According to r2SCAN with spin–orbit coupling, C₂H₅O₅P (P2₁2₁2₁, no. 19) has a valence spin splitting of 1 meV and a conduction spin splitting of 0.00 meV.